Relaxed structures from a DFT study of Au on Al's site in AlN (P63mc)

They can include metastable forms and reference structures, such as a clean host or a free molecule. Learned potentials proposed many of the starting structures, and made any amorphous part.

A periodic cell (Al79AuN80, charge -2), relaxed in HSE06:
160
Lattice="-12.4285 0 0 6.2142 -5.3817 9.9579 -1.5536 13.4542 0" pbc="T T T"
Al -12.421 1.797 0.007
Al -9.329 1.795 0.005
Al -9.317 7.158 0.001
Al -10.871 9.868 0
Al -1.557 9.87 0.001
Al -9.332 12.549 0.004
Al -6.214 12.564 0.008
Al -3.096 12.551 0.004
Au -12.423 12.577 0.194
N -7.761 -0.9 1.916
N -4.66 -0.892 1.909
N -1.56 -0.898 1.917
N -9.318 1.804 1.918
N -6.216 1.789 1.898
N -3.105 1.793 1.901
N -0.004 1.807 1.921
N -10.877 4.485 1.903
N -7.759 4.486 1.897
N -4.66 4.479 1.889
N -1.56 4.489 1.901
N -9.319 7.164 1.901
N -6.21 7.176 1.889
N -3.112 7.166 1.895
N 0 7.177 1.902
N -10.87 9.856 1.911
N -7.768 9.867 1.897
N -4.661 9.87 1.898
N -1.559 9.857 1.911
N -10.875 -0.899 2.409
Al -10.875 0.918 2.539
Al -7.777 0.89 2.493
Al -4.66 0.898 2.49
Al -1.545 0.892 2.496
Al -9.319 3.591 2.486
Al -6.214 3.58 2.478
Al -3.105 3.585 2.484
Al -0.004 3.593 2.494
Al -10.877 6.277 2.486
Al -7.762 6.277 2.48
Al -4.662 6.273 2.479
Al -1.554 6.281 2.485
Al -9.322 8.964 2.48
Al -6.213 8.972 2.476
Al -3.108 8.965 2.478
Al 0 8.979 2.493
Al -10.857 11.647 2.538
Al -1.572 11.647 2.538
Al -7.766 11.663 2.489
Al -4.662 11.665 2.49
N -6.204 -1.791 4.388
N -3.117 -1.79 4.388
N -7.768 0.897 4.4
N -4.66 0.897 4.394
N -1.554 0.899 4.403
N -9.319 3.601 4.386
N -6.212 3.579 4.37
N -3.104 3.586 4.382
N -0.007 3.605 4.4
N -7.764 6.277 4.373
N -4.662 6.271 4.372
N -1.553 6.279 4.382
N 1.55 6.278 4.383
N -9.318 8.959 4.374
N -6.213 8.97 4.371
N -3.112 8.959 4.372
N 0 8.967 4.398
N -9.265 -1.829 4.454
N -0.057 -1.828 4.454
N 1.553 0.964 4.456
Al 1.553 -0.898 4.862
Al -7.752 -0.9 5.001
Al -4.661 -0.901 4.987
Al -1.57 -0.9 5.002
Al -9.314 1.812 5
Al -6.214 1.793 4.981
Al -3.107 1.795 4.984
Al -0.007 1.812 5.001
Al -7.761 4.484 4.966
Al -4.664 4.477 4.966
Al -1.56 4.493 4.986
Al 1.556 4.489 4.986
Al -9.319 7.174 4.966
Al -6.213 7.176 4.97
Al -3.11 7.175 4.965
Al -0.001 7.174 4.983
Al -1.565 9.849 4.998
Al 1.565 9.849 4.998
Al -7.772 9.865 4.965
Al -4.656 9.866 4.964
N -6.231 -3.584 6.844
N -3.089 -3.583 6.844
N 1.553 -0.897 6.839
N -7.759 4.467 6.845
N -4.665 4.465 6.843
N -9.33 7.184 6.845
N -6.213 7.176 6.85
N -3.097 7.184 6.843
N 0.002 -3.602 6.893
N 3.106 -3.601 6.894
N -7.757 -0.892 6.896
N -4.66 -0.905 6.888
N -1.563 -0.89 6.896
N -6.21 1.788 6.88
N -3.11 1.793 6.882
N -0.011 1.806 6.898
N 3.118 1.802 6.895
N -1.561 4.49 6.887
N 1.558 4.489 6.887
N 0 7.169 6.879
Al 0.008 -1.793 7.44
Al 3.1 -1.792 7.441
Al 1.555 0.889 7.44
Al -6.213 -1.81 7.487
Al -3.108 -1.809 7.488
Al -7.764 0.898 7.478
Al -4.661 0.89 7.475
Al -1.558 0.9 7.478
Al -6.213 3.591 7.465
Al -3.12 3.593 7.483
Al -0.001 3.6 7.479
Al 3.12 3.598 7.486
Al -7.773 6.273 7.461
Al -4.654 6.272 7.459
Al -1.565 6.288 7.484
Al 1.565 6.288 7.483
Al -6.214 8.98 7.457
Al -3.115 8.962 7.469
Al 0 8.961 7.478
Al 3.116 8.962 7.47
N -4.662 -4.189 9.25
N -4.419 6.131 9.253
N 4.421 6.135 9.255
N -1.55 -4.482 9.368
N 1.554 -4.479 9.376
N 4.657 -4.479 9.37
N -6.243 -1.764 9.382
N -3.08 -1.763 9.382
N 0.006 -1.797 9.356
N 3.102 -1.791 9.357
N -4.662 0.888 9.374
N -1.542 0.898 9.374
N 1.548 0.885 9.355
N 4.657 0.901 9.375
N -3.093 3.544 9.377
N -6.214 3.574 9.364
N 0.002 3.596 9.374
N 3.091 3.552 9.38
N -1.525 6.291 9.379
N 1.525 6.294 9.378
Al -0.005 -3.591 9.949
Al 1.552 -0.903 9.942
Al 0.006 1.801 9.944
Al -1.564 4.494 9.95
Al 3.112 -3.587 9.95
Al -4.662 -0.913 9.955
Al -1.538 -0.893 9.951
Al 4.649 -0.889 9.954
Al -6.214 1.794 9.957
Al 3.096 1.783 9.95
Al 1.564 4.499 9.95

A periodic cell (Al79AuN80, charge +1, net moment 3 μB), relaxed in HSE06:
160
Lattice="-12.4285 0 0 6.2142 -5.3817 9.9579 -1.5536 13.4542 0" pbc="T T T"
Al -12.476 1.839 0.018
Al -9.275 1.838 0.017
Al -6.206 1.799 0
Al -3.115 1.801 0
Al -10.875 4.49 0
Al -7.757 4.495 0.002
Al -4.662 4.484 0.002
Al -1.563 4.496 0.001
Al -9.315 7.161 0.001
Al -6.212 7.177 0.003
Al -3.117 7.163 0.002
Al -10.861 9.802 0.014
Al -1.568 9.803 0.014
Al -7.764 9.862 -0.001
Al -4.666 9.864 0
Al -9.264 12.577 0.017
Al -6.214 12.561 0.001
Al -3.165 12.578 0.017
N -7.767 -0.897 1.904
N -4.661 -0.895 1.899
N -1.554 -0.897 1.904
N -9.321 1.795 1.904
N -6.217 1.789 1.898
N -3.104 1.791 1.899
N 0 1.796 1.905
N -10.876 4.483 1.899
N -7.766 4.484 1.902
N -4.66 4.482 1.903
N -1.554 4.485 1.899
N -9.321 7.172 1.901
N -6.213 7.176 1.906
N -3.108 7.173 1.902
N 0 7.179 1.898
N -10.874 9.865 1.901
N -7.768 9.868 1.901
N -4.66 9.869 1.902
N -1.554 9.866 1.902
N -10.875 -0.897 2.112
Al -7.766 0.899 2.502
Al -4.66 0.899 2.491
Al -1.556 0.899 2.503
Al -10.875 0.95 2.538
Al -9.321 3.597 2.492
Al -6.213 3.584 2.485
Al -3.105 3.586 2.488
Al -0.003 3.598 2.496
Al -10.877 6.278 2.486
Al -7.766 6.278 2.489
Al -4.661 6.275 2.489
Al -1.553 6.278 2.487
Al -9.316 8.962 2.488
Al -6.214 8.97 2.487
Al -3.113 8.963 2.488
Al 0 8.966 2.5
Al -10.83 11.633 2.537
Al -1.599 11.634 2.537
Al -7.76 11.66 2.493
Al -4.669 11.661 2.494
N -9.313 -1.798 4.417
N -6.215 -1.788 4.388
N -3.107 -1.788 4.388
N -0.009 -1.799 4.418
N -7.77 0.897 4.396
N -4.66 0.897 4.39
N -1.551 0.897 4.396
N 1.552 0.907 4.418
N -9.325 3.585 4.387
N -6.215 3.581 4.382
N -3.103 3.584 4.385
N -0.001 3.588 4.392
N -7.769 6.277 4.394
N -4.66 6.277 4.394
N -1.55 6.277 4.384
N 1.55 6.276 4.384
N -9.326 8.972 4.383
N -6.214 8.973 4.394
N -3.103 8.972 4.383
N 0 8.971 4.394
Al -7.762 -0.892 4.994
Al -4.66 -0.894 4.981
Al -1.56 -0.892 4.995
Al 1.553 -0.896 4.991
Al -9.317 1.798 4.994
Al -6.213 1.791 4.98
Al -3.107 1.793 4.98
Al -0.007 1.801 4.996
Al -7.768 4.474 4.962
Al -4.659 4.472 4.96
Al -1.554 4.485 4.978
Al 1.552 4.485 4.979
Al -9.331 7.178 4.961
Al -6.214 7.176 4.958
Al -3.098 7.178 4.961
Al 0 7.173 4.977
Al -7.776 9.873 4.964
Al -4.653 9.873 4.964
Al -1.553 9.859 4.993
Al 1.553 9.859 4.993
N -6.227 -3.58 6.86
N -3.094 -3.58 6.861
N 0.002 -3.589 6.888
N 3.105 -3.589 6.887
N -7.769 -0.894 6.887
N -4.66 -0.9 6.88
N -1.552 -0.894 6.887
N 1.553 -0.897 6.886
N -6.214 1.789 6.88
N -3.106 1.789 6.879
N -0.001 1.796 6.889
N 3.107 1.792 6.887
N -7.769 4.469 6.86
N -4.66 4.468 6.859
N -1.554 4.485 6.879
N 1.554 4.485 6.88
N -9.333 7.183 6.859
N -6.214 7.176 6.886
N -3.095 7.182 6.858
N 0 7.177 6.875
Al -7.791 6.264 7.389
Al -4.638 6.264 7.388
Al -6.214 8.997 7.391
Al -6.217 -1.788 7.465
Al -3.104 -1.788 7.466
Al 0.001 -1.793 7.472
Al 3.106 -1.792 7.471
Al -7.768 0.898 7.472
Al -4.659 0.895 7.467
Al -1.553 0.899 7.474
Al 1.551 0.896 7.473
Al -6.214 3.581 7.456
Al -3.103 3.58 7.462
Al 0 3.589 7.472
Al 3.103 3.583 7.466
Al -1.549 6.278 7.46
Al 1.549 6.279 7.46
Al -3.105 8.971 7.46
Al 0 8.967 7.47
Al 3.104 8.971 7.46
N -4.661 -4.278 9.289
N -4.484 6.176 9.288
N 4.482 6.175 9.287
N -1.553 -4.484 9.367
N 1.554 -4.486 9.37
N 4.659 -4.483 9.367
N -6.223 -1.774 9.366
N -3.098 -1.774 9.368
N 0.001 -1.795 9.372
N 3.106 -1.792 9.371
N -4.66 0.898 9.369
N -1.547 0.898 9.372
N 1.549 0.892 9.373
N 4.657 0.902 9.371
N -6.215 3.585 9.364
N -3.095 3.569 9.365
N 0 3.587 9.372
N 3.093 3.571 9.368
N -1.539 6.275 9.363
N 1.538 6.276 9.363
Al -6.214 1.784 9.956
Au -6.215 7.175 9.955

A periodic cell (Al79AuN80, charge +2, net moment 2 μB), relaxed in HSE06:
160
Lattice="-12.4285 0 0 6.2142 -5.3817 9.9579 -1.5536 13.4542 0" pbc="T T T"
Al -6.198 1.806 0.001
Al -3.124 1.808 0.001
Al -12.506 1.864 0.027
Al -9.245 1.862 0.027
Al -10.875 4.493 0
Al -7.75 4.502 0.01
Al -4.663 4.486 0.011
Al -1.57 4.502 0.003
Al -9.308 7.152 0.008
Al -6.211 7.174 0.013
Al -3.122 7.154 0.01
Al -10.855 9.765 0.029
Al -1.575 9.766 0.028
Al -7.758 9.856 0.007
Al -4.671 9.857 0.007
Al -9.231 12.592 0.03
Al -6.214 12.565 0.004
Al -3.198 12.594 0.029
N -10.874 -0.898 1.832
N -7.755 -0.89 1.903
N -4.66 -0.893 1.9
N -1.565 -0.889 1.902
N -9.308 1.802 1.901
N -6.212 1.794 1.898
N -3.109 1.795 1.897
N -0.013 1.803 1.9
N -10.876 4.481 1.898
N -7.763 4.489 1.914
N -4.661 4.487 1.915
N -1.556 4.486 1.899
N -9.315 7.167 1.913
N -6.213 7.175 1.925
N -3.113 7.169 1.914
N -0.001 7.172 1.898
N -10.873 9.85 1.903
N -7.764 9.865 1.913
N -4.663 9.866 1.912
N -1.555 9.851 1.902
Al -7.756 0.905 2.505
Al -4.66 0.901 2.495
Al -1.565 0.906 2.505
Al -10.876 0.956 2.471
Al -9.32 3.603 2.497
Al -6.211 3.585 2.494
Al -3.106 3.588 2.493
Al -0.005 3.604 2.499
Al -10.877 6.274 2.489
Al -7.763 6.277 2.507
Al -4.663 6.274 2.507
Al -1.553 6.275 2.492
Al -9.311 8.957 2.497
Al -6.213 8.967 2.503
Al -3.117 8.958 2.498
Al 0 8.954 2.503
Al -10.825 11.631 2.473
Al -1.603 11.631 2.473
Al -7.754 11.66 2.499
Al -4.673 11.66 2.499
N -9.333 -1.786 4.357
N -6.215 -1.789 4.391
N -3.105 -1.789 4.391
N 0.011 -1.787 4.357
N -7.768 0.899 4.392
N -4.66 0.897 4.392
N -1.553 0.899 4.391
N 1.552 0.885 4.355
N -9.327 3.585 4.39
N -6.214 3.581 4.393
N -3.103 3.584 4.391
N 0.001 3.586 4.391
N -7.762 6.281 4.436
N -4.667 6.281 4.436
N -1.551 6.275 4.39
N 1.551 6.275 4.387
N -9.326 8.974 4.39
N -6.214 8.964 4.433
N -3.103 8.974 4.391
N -0.001 8.968 4.391
Al -7.771 -0.891 4.974
Al -4.66 -0.892 4.983
Al -1.55 -0.89 4.975
Al 1.552 -0.894 4.981
Al -9.323 1.789 4.974
Al -6.212 1.788 4.984
Al -3.106 1.791 4.983
Al -0.002 1.794 4.977
Al -7.77 4.462 4.973
Al -4.657 4.462 4.973
Al -1.552 4.481 4.982
Al 1.55 4.483 4.982
Al -9.341 7.182 4.971
Al -6.214 7.175 4.969
Al -3.088 7.182 4.972
Al 0 7.172 4.977
Al -7.783 9.879 4.973
Al -4.645 9.879 4.974
Al -1.547 9.87 4.975
Al 1.546 9.87 4.974
N -6.232 -3.574 6.869
N -3.089 -3.574 6.87
N 0.004 -3.579 6.873
N 3.103 -3.578 6.871
N -7.779 -0.895 6.87
N -4.659 -0.899 6.882
N -1.542 -0.895 6.871
N 1.552 -0.896 6.871
N -6.215 1.785 6.883
N -3.102 1.783 6.881
N 0.006 1.792 6.874
N 3.098 1.784 6.871
N -7.773 4.459 6.872
N -4.656 4.459 6.873
N -1.552 4.482 6.884
N 1.553 4.484 6.882
N -9.342 7.186 6.869
N -3.087 7.185 6.87
N 0 7.181 6.875
N -6.214 7.175 7.1
Al -7.844 6.234 7.41
Al -4.585 6.234 7.41
Al -6.214 9.057 7.411
Al -6.225 -1.774 7.459
Al -3.095 -1.773 7.462
Al 0.004 -1.789 7.472
Al 3.102 -1.788 7.47
Al -7.776 0.896 7.464
Al -4.657 0.895 7.47
Al -1.544 0.896 7.467
Al 1.549 0.893 7.474
Al -6.215 3.571 7.462
Al -3.093 3.567 7.466
Al 0.001 3.582 7.471
Al 3.091 3.567 7.464
Al -1.537 6.274 7.461
Al 1.537 6.275 7.461
Al -3.094 8.978 7.459
Al 0 8.974 7.46
Al 3.094 8.979 7.458
N -4.662 -4.226 9.325
N -4.441 6.151 9.326
N 4.438 6.151 9.324
N -1.547 -4.48 9.365
N 1.553 -4.485 9.363
N 4.653 -4.479 9.364
N -6.227 -1.763 9.36
N -3.092 -1.763 9.365
N 0.002 -1.791 9.373
N 3.102 -1.788 9.37
N -4.657 0.9 9.372
N -1.542 0.898 9.371
N 1.546 0.89 9.375
N 4.651 0.904 9.367
N -6.215 3.582 9.368
N -3.087 3.563 9.371
N 0.001 3.581 9.375
N 3.085 3.562 9.369
N -1.532 6.269 9.365
N 1.532 6.27 9.364
Au -6.214 7.173 9.729
Al -6.216 1.774 9.957

A periodic cell (Al79AuN80, charge +1, net moment 3 μB), relaxed in HSE06:
160
Lattice="-12.4285 0 0 6.2142 -5.3817 9.9579 -1.5536 13.4542 0" pbc="T T T"
Al -12.476 1.839 0.016
Al -9.274 1.838 0.016
Al -7.756 4.495 0.001
Al -4.662 4.484 0
Al -9.314 7.161 -0.001
Al -6.212 7.177 0.001
Al -3.116 7.163 0
Al -10.861 9.802 0.012
Al -1.567 9.803 0.013
Al -9.264 12.577 0.015
Al -6.214 12.561 0
Al -3.165 12.578 0.015
N -7.767 -0.897 1.902
N -4.66 -0.895 1.897
N -1.553 -0.897 1.902
N -9.321 1.795 1.903
N -6.216 1.789 1.897
N -3.104 1.791 1.898
N 0 1.796 1.904
N -10.876 4.483 1.897
N -7.766 4.484 1.901
N -4.659 4.482 1.901
N -1.553 4.485 1.897
N -9.32 7.172 1.9
N -6.213 7.176 1.904
N -3.108 7.173 1.9
N 0.001 7.179 1.896
N -10.874 9.865 1.9
N -7.768 9.868 1.899
N -4.66 9.869 1.9
N -1.553 9.866 1.9
N -10.874 -0.897 2.11
Al -7.765 0.899 2.5
Al -4.66 0.899 2.49
Al -1.555 0.9 2.501
Al -10.875 0.95 2.537
Al -9.321 3.597 2.491
Al -6.213 3.584 2.483
Al -3.105 3.586 2.486
Al -0.003 3.599 2.494
Al -10.877 6.278 2.485
Al -7.766 6.278 2.487
Al -4.661 6.275 2.487
Al -1.552 6.278 2.485
Al -9.315 8.962 2.486
Al -6.213 8.97 2.486
Al -3.112 8.963 2.487
Al 0.001 8.966 2.498
Al -10.829 11.634 2.535
Al -1.598 11.634 2.536
Al -7.759 11.66 2.491
Al -4.668 11.661 2.492
N -9.313 -1.798 4.416
N -6.214 -1.788 4.386
N -3.106 -1.788 4.387
N -0.008 -1.799 4.416
N -7.77 0.897 4.394
N -4.66 0.897 4.388
N -1.551 0.897 4.394
N 1.553 0.907 4.417
N -9.325 3.586 4.386
N -6.214 3.581 4.38
N -3.102 3.584 4.384
N 0 3.588 4.391
N -7.769 6.278 4.393
N -4.659 6.277 4.392
N -1.55 6.277 4.382
N 1.55 6.276 4.382
N -9.325 8.972 4.381
N -6.214 8.973 4.392
N -3.103 8.972 4.381
N 0 8.971 4.393
Al -7.761 -0.892 4.992
Al -4.66 -0.894 4.979
Al -1.559 -0.892 4.993
Al 1.553 -0.896 4.989
Al -9.316 1.798 4.993
Al -6.212 1.791 4.978
Al -3.107 1.793 4.979
Al -0.006 1.801 4.995
Al -7.767 4.474 4.96
Al -4.659 4.472 4.959
Al -1.554 4.485 4.976
Al 1.553 4.485 4.978
Al -9.33 7.178 4.96
Al -6.213 7.176 4.957
Al -3.098 7.178 4.959
Al 0 7.173 4.975
Al -7.776 9.873 4.962
Al -4.652 9.873 4.962
Al -1.553 9.859 4.991
Al 1.553 9.859 4.991
N -6.227 -3.58 6.859
N -3.094 -3.58 6.859
N 0.002 -3.589 6.886
N 3.106 -3.589 6.886
N -7.768 -0.894 6.885
N -4.66 -0.899 6.879
N -1.551 -0.894 6.886
N 1.553 -0.897 6.884
N -6.213 1.789 6.878
N -3.105 1.789 6.877
N -0.001 1.796 6.888
N 3.107 1.792 6.885
N -7.768 4.469 6.858
N -4.659 4.468 6.857
N -1.554 4.485 6.878
N 1.555 4.485 6.878
N -9.333 7.183 6.857
N -6.214 7.176 6.884
N -3.095 7.182 6.857
N 0 7.177 6.874
Al -7.79 6.265 7.387
Al -4.637 6.264 7.386
Al -6.214 8.997 7.389
Al -6.216 -1.788 7.463
Al -3.104 -1.788 7.465
Al 0.001 -1.793 7.47
Al 3.106 -1.792 7.469
Al -7.768 0.898 7.47
Al -4.659 0.895 7.466
Al -1.552 0.899 7.472
Al 1.552 0.896 7.471
Al -6.213 3.581 7.454
Al -3.103 3.58 7.46
Al 0 3.589 7.47
Al 3.103 3.583 7.464
Al -1.549 6.278 7.458
Al 1.549 6.279 7.458
Al -3.104 8.971 7.458
Al 0 8.967 7.468
Al 3.105 8.971 7.459
N -4.661 -4.278 9.288
N -4.484 6.176 9.286
N 4.483 6.176 9.286
N -1.552 -4.484 9.365
N 1.554 -4.485 9.369
N 4.66 -4.482 9.366
N -6.223 -1.774 9.364
N -3.097 -1.774 9.366
N 0.001 -1.795 9.371
N 3.106 -1.792 9.37
N -4.659 0.898 9.367
N -1.547 0.898 9.371
N 1.549 0.892 9.371
N 4.658 0.902 9.37
N -6.214 3.585 9.362
N -3.094 3.569 9.364
N 0.001 3.587 9.37
N 3.094 3.571 9.366
N -1.538 6.276 9.362
N 1.538 6.276 9.362
Al 0.008 -3.583 9.956
Al 3.099 -3.581 9.956
Al -4.661 -0.892 9.956
Al 4.652 -0.886 9.957
Al -6.214 1.784 9.955
Al -1.549 4.48 9.955
Al 1.549 4.482 9.956
Au -6.215 7.175 9.953

A periodic cell (Al79AuN80, net moment 2 μB), relaxed in HSE06:
160
Lattice="-12.4285 0 0 6.2142 -5.3817 9.9579 -1.5536 13.4542 0" pbc="T T T"
Al -9.313 1.84 0.004
Al -12.476 1.861 0.013
Al -7.755 4.493 0.002
Al -1.577 4.508 0.002
Al -9.307 7.146 0.003
Al -6.209 7.179 -0.001
Al -3.117 7.173 0
Al -10.846 9.79 0.011
Al -1.546 9.825 0.011
Al -9.285 12.543 0.004
Al -6.206 12.56 0.001
Al -3.129 12.583 0.012
N -7.766 -0.903 1.901
N -4.658 -0.896 1.899
N -1.552 -0.893 1.904
N -9.324 1.8 1.903
N -6.22 1.787 1.896
N -3.111 1.793 1.899
N -0.012 1.809 1.91
N -10.879 4.483 1.899
N -7.765 4.485 1.904
N -4.664 4.482 1.9
N -1.562 4.491 1.902
N -9.317 7.162 1.905
N -6.212 7.176 1.902
N -3.111 7.174 1.902
N -0.001 7.173 1.9
N -10.87 9.848 1.907
N -7.766 9.864 1.9
N -4.658 9.87 1.901
N -1.551 9.861 1.904
N -10.872 -0.896 2.108
Al -10.884 0.936 2.515
Al -7.775 0.893 2.489
Al -4.664 0.897 2.488
Al -1.556 0.902 2.497
Al -9.323 3.595 2.489
Al -6.216 3.58 2.483
Al -3.109 3.586 2.487
Al -0.008 3.601 2.496
Al -10.876 6.275 2.488
Al -7.761 6.276 2.493
Al -4.662 6.275 2.49
Al -1.556 6.28 2.49
Al -9.314 8.957 2.488
Al -6.211 8.97 2.487
Al -3.109 8.966 2.488
Al 0.002 8.964 2.498
Al -10.846 11.632 2.513
Al -1.58 11.642 2.515
Al -7.762 11.659 2.487
Al -4.663 11.663 2.49
N -9.313 -1.803 4.409
N -6.214 -1.789 4.383
N -3.108 -1.789 4.386
N -0.011 -1.801 4.409
N -7.773 0.896 4.389
N -4.662 0.895 4.388
N -1.554 0.897 4.394
N 1.55 0.911 4.41
N -9.324 3.59 4.387
N -6.216 3.579 4.379
N -3.104 3.583 4.384
N -0.002 3.593 4.395
N -7.763 6.279 4.397
N -4.661 6.275 4.392
N -1.553 6.278 4.388
N 1.552 6.277 4.387
N -9.324 8.967 4.382
N -6.214 8.972 4.39
N -3.107 8.969 4.384
N -0.002 8.967 4.395
Al -7.766 -0.895 4.984
Al -4.662 -0.898 4.979
Al -1.558 -0.895 4.987
Al 1.553 -0.897 4.973
Al -9.32 1.798 4.985
Al -6.216 1.789 4.977
Al -3.109 1.791 4.979
Al -0.006 1.801 4.989
Al -7.765 4.476 4.967
Al -4.661 4.471 4.964
Al -1.557 4.485 4.982
Al 1.553 4.486 4.981
Al -9.325 7.177 4.968
Al -6.208 7.179 4.977
Al -3.103 7.176 4.971
Al 0 7.172 4.98
Al -7.776 9.872 4.964
Al -4.656 9.871 4.97
Al -1.556 9.86 4.989
Al 1.553 9.859 4.986
N -6.237 -3.573 6.851
N -3.098 -3.578 6.862
N -0.003 -3.593 6.886
N 3.101 -3.589 6.883
N -7.775 -0.891 6.879
N -4.664 -0.901 6.88
N -1.553 -0.895 6.882
N 1.55 -0.897 6.876
N -6.215 1.785 6.876
N -3.106 1.783 6.876
N -0.002 1.798 6.885
N 3.106 1.796 6.882
N -7.763 4.472 6.861
N -4.659 4.457 6.852
N -1.555 4.482 6.882
N 1.557 4.487 6.882
N -9.326 7.183 6.863
N -6.204 7.183 6.896
N -3.097 7.176 6.864
N 0.003 7.174 6.877
Al -4.633 6.245 7.435
Al -7.777 6.27 7.419
Al -6.227 9.015 7.437
Al -6.224 -1.787 7.472
Al -3.106 -1.789 7.471
Al -0.002 -1.796 7.466
Al 3.102 -1.792 7.465
Al -7.772 0.899 7.469
Al -4.661 0.893 7.468
Al -1.551 0.896 7.471
Al 1.552 0.896 7.466
Al -6.211 3.578 7.46
Al -3.105 3.574 7.471
Al 0.002 3.59 7.472
Al 3.109 3.587 7.469
Al -1.549 6.277 7.468
Al 1.556 6.282 7.467
Al -3.114 8.965 7.464
Al -0.003 8.966 7.469
Al 3.104 8.974 7.463
N -4.705 -4.187 9.293
N -4.448 6.096 9.297
N 4.503 6.179 9.3
N -1.569 -4.492 9.369
N 1.548 -4.485 9.369
N 4.65 -4.47 9.366
N -3.09 -1.756 9.369
N -0.001 -1.8 9.369
N 3.097 -1.789 9.367
N -6.25 -1.74 9.369
N -4.659 0.895 9.369
N -1.537 0.892 9.37
N 1.55 0.893 9.368
N 4.649 0.91 9.369
N -3.077 3.534 9.37
N -6.208 3.57 9.363
N 0.01 3.589 9.371
N 3.102 3.577 9.37
N -1.522 6.273 9.367
N 1.552 6.284 9.368
Au -6.116 7.248 9.895
Al -0.007 -3.593 9.953
Al 3.094 -3.58 9.955
Al -4.668 -0.896 9.954
Al 1.547 -0.898 9.956
Al -6.215 1.781 9.956
Al -1.549 4.476 9.953
Al 1.559 4.49 9.956

A periodic cell (Al79AuN80, charge -1, net moment 1 μB), relaxed in HSE06:
160
Lattice="-12.4285 0 0 6.2142 -5.3817 9.9579 -1.5536 13.4542 0" pbc="T T T"
Al -12.443 1.827 0.003
Al -9.305 1.825 0.002
Al -7.748 4.497 0
Al -1.566 4.5 0
Al -9.31 7.154 0.001
Al -3.119 7.161 0
Al -9.298 12.554 0
Al -6.213 12.565 0.004
Al -3.126 12.556 -0.001
N -7.758 -0.896 1.907
N -4.658 -0.89 1.906
N -1.559 -0.894 1.907
N -9.313 1.805 1.908
N -6.212 1.792 1.898
N -3.105 1.796 1.9
N -0.004 1.807 1.91
N -10.875 4.484 1.898
N -7.758 4.489 1.903
N -4.659 4.483 1.899
N -1.557 4.49 1.902
N -9.315 7.165 1.903
N -6.209 7.177 1.898
N -3.11 7.168 1.902
N 0.001 7.174 1.898
N -10.869 9.855 1.904
N -7.765 9.867 1.898
N -4.659 9.87 1.899
N -1.555 9.857 1.904
N -10.871 -0.894 2.144
Al -10.873 0.929 2.508
Al -7.769 0.896 2.49
Al -4.659 0.9 2.49
Al -1.549 0.897 2.491
Al -9.317 3.595 2.486
Al -6.211 3.584 2.484
Al -3.104 3.588 2.488
Al -0.002 3.596 2.491
Al -10.875 6.276 2.484
Al -7.759 6.28 2.491
Al -4.662 6.276 2.49
Al -1.553 6.281 2.488
Al -9.317 8.964 2.481
Al -6.211 8.971 2.484
Al -3.108 8.966 2.481
Al 0.002 8.971 2.488
Al -10.848 11.644 2.506
Al -1.576 11.646 2.505
Al -7.762 11.663 2.487
Al -4.662 11.664 2.487
N -9.304 -1.803 4.411
N -6.209 -1.79 4.386
N -3.108 -1.789 4.386
N -0.014 -1.803 4.411
N -7.766 0.899 4.392
N -4.658 0.898 4.391
N -1.551 0.9 4.394
N 1.554 0.919 4.414
N -9.321 3.594 4.385
N -6.211 3.582 4.378
N -3.102 3.587 4.385
N -0.001 3.597 4.394
N -7.762 6.28 4.39
N -4.662 6.277 4.389
N -1.551 6.279 4.384
N 1.552 6.278 4.382
N -9.32 8.968 4.376
N -6.212 8.969 4.386
N -3.105 8.968 4.377
N 0.001 8.969 4.39
Al -7.761 -0.896 4.985
Al -4.658 -0.898 4.982
Al -1.557 -0.895 4.985
Al 1.555 -0.896 4.958
Al -9.317 1.802 4.985
Al -6.212 1.793 4.98
Al -3.105 1.794 4.981
Al -0.002 1.803 4.987
Al -7.763 4.48 4.969
Al -4.66 4.478 4.97
Al -1.555 4.489 4.983
Al 1.557 4.489 4.983
Al -9.323 7.178 4.968
Al -6.212 7.178 4.99
Al -3.103 7.178 4.969
Al 0.002 7.175 4.978
Al -7.771 9.869 4.967
Al -4.654 9.87 4.968
Al -1.555 9.86 4.983
Al 1.558 9.86 4.983
N -6.229 -3.579 6.852
N -3.089 -3.578 6.853
N 0.004 -3.59 6.881
N 3.106 -3.589 6.881
N -7.766 -0.892 6.881
N -4.658 -0.901 6.883
N -1.55 -0.892 6.881
N 1.555 -0.896 6.869
N -6.211 1.787 6.878
N -3.104 1.789 6.878
N 0 1.801 6.885
N 3.11 1.795 6.881
N -7.763 4.465 6.853
N -4.659 4.464 6.853
N -1.555 4.488 6.883
N 1.558 4.489 6.883
N -9.332 7.186 6.852
N -6.212 7.177 6.898
N -3.093 7.184 6.853
N 0.002 7.176 6.874
Al -6.217 -1.795 7.477
Al -3.101 -1.795 7.478
Al 0.003 -1.794 7.461
Al 3.107 -1.792 7.461
Al -7.767 0.899 7.47
Al -4.658 0.893 7.471
Al -1.55 0.899 7.472
Al 1.555 0.896 7.462
Al -6.212 3.587 7.464
Al -3.109 3.584 7.478
Al 0.002 3.595 7.474
Al 3.112 3.588 7.478
Al -7.793 6.262 7.46
Al -4.632 6.261 7.46
Al -1.553 6.285 7.477
Al 1.557 6.286 7.477
Al -6.213 9.005 7.459
Al -3.108 8.968 7.464
Al 0.002 8.967 7.469
Al 3.111 8.969 7.464
N -4.661 -4.171 9.285
N -4.405 6.123 9.286
N 4.408 6.126 9.283
N -1.546 -4.479 9.365
N 1.556 -4.477 9.369
N 4.655 -4.476 9.366
N -6.243 -1.751 9.372
N -3.075 -1.751 9.373
N 0.007 -1.795 9.365
N 3.103 -1.789 9.365
N -4.658 0.893 9.37
N -1.536 0.898 9.369
N 1.547 0.885 9.365
N 4.653 0.904 9.37
N -3.083 3.54 9.373
N 3.084 3.545 9.373
N -6.213 3.574 9.363
N 0.004 3.591 9.371
N -1.517 6.286 9.372
N 1.52 6.289 9.372
Al -1.556 4.489 9.95
Al 0.002 -3.587 9.952
Al 3.108 -3.584 9.953
Al -4.66 -0.905 9.951
Al 1.552 -0.901 9.954
Al -6.213 1.789 9.953
Al 0.006 1.801 9.953
Al -4.642 4.453 9.956
Al 1.559 4.494 9.95
Al 4.645 4.458 9.955
Au -6.209 7.194 9.951
